Computed values

Compound & Symmetry & System & Functional & Remark & Activation energy of diffusion at a fixed vacancy concentration [eV] \\
\hline
MoN & Pnma & Ni migration by the vacancy mechanism, on Mo's site, paired with a vacancy of Mo, axes b < c < a & r2SCAN & this method missed its lab check; the perfect host can distort, which makes this less sure & 2.12 \\
Ti2N & P42/mnm & Ru migration by the vacancy mechanism, on Ti's site, paired with a vacancy of Ti & RPBE on r2SCAN geometries & the same calculation in r2SCAN missed its lab check & 2.16 \\
orthorhombic titanium disilicide & Fddd, #70 & vacancy-assisted Li migration, substitutional on the Si site, paired with V_Si, lattice parameters a < b < c & PBEsol on r2SCAN geometries & the same calculation in r2SCAN missed its lab check & 0.64 \\
tetragonal Ta$_4$N$_3$ (tantalum nitride) & I4/mmm, #139 & vacancy-assisted Cu migration, atomically ordered alloy, impurity substituting for tantalum and paired with a vacant tantalum site & PBEsol on r2SCAN geometries & the same calculation in r2SCAN missed its lab check & 3.83 \\
tetragonal titanium trialuminide & I4/mmm, #139 & vacancy-assisted Li migration, replacing aluminum, with an aluminum-site vacancy as its partner & PBEsol on r2SCAN geometries & the same calculation in r2SCAN missed its lab check; an upper bound & 0.80 \\
NbC & Fm-3m & Co migration by the vacancy mechanism, on C's site, paired with a vacancy of C & RPBE on r2SCAN geometries & the same calculation in r2SCAN missed its lab check; the ideal crystal is unstable in this method & 2.13 \\
tetragonal iridium dioxide & P4$_2$/mnm, #136 & vacancy-assisted Ru migration, replacing iridium, with an iridium-site vacancy as its partner & PBEsol on r2SCAN geometries & the same calculation in r2SCAN missed its lab check; a lower path may be missing & 4.47 \\
Ti2CN & I41/amd & Ru migration by the vacancy mechanism, an ordered alloy, on Ti's site, paired with a vacancy of Ti & PBEsol on r2SCAN geometries & the same calculation in r2SCAN missed its lab check & 3.96 \\